Computed values

1. bare TiN(100), iodoethane adsorbed, 1.16 nm² cell: RPBE//r2SCAN+rVV10 (remark: not checked against measurements) molecular adsorption energy (negative if bound) 0.19 eV